First-principles data

Cs2PdBr4 [I4/mmm]; PBEsol; static dielectric constant 5.1